First-principles data

Crystal & Space group & System & Theory & Mean Fermi velocity [×10⁵ m/s] \\
\hline
Au$_{2}$InGa$_{2}$ & P6$_{3}$/mmc & r2SCAN-relaxed structure & r²SCAN+SOC & 10.3 \\
La$_{2}$B$_{3}$Br & P$\bar{6}$m2 & r2SCAN-relaxed structure & r²SCAN+SOC & 2.44 \\
cubic Laves phase YRh$_{2}$ & - & r2SCAN-relaxed structure & r²SCAN+SOC & 4.27 \\
LaIrGe3 & I4mm & r2SCAN structure & hybrid DFT (HSE06) & 7.35 \\